Calculated properties

With HSE06 on r2SCAN geometries, we obtain for an In atom (bonded to 5 O; to 6 O without the defect; 2.35 Å from the defect) at an O vacancy holding one H (charge +1; as H on metal; the missing O was bonded to 3 In; nearest metals In at 2.1 Å, In at 2.2 Å, In at 2.3 Å, In at 3.5 Å and In at 3.8 Å) in a-In–Ga–Zn–O with cation ratio In:Ga:Zn = 10:1:1 (remark: such values missed their lab check, which had only other elements; a learned potential made the glass; the sign means little, as η is near 1) an indium-115 quadrupolar coupling C_Q of 191 MHz.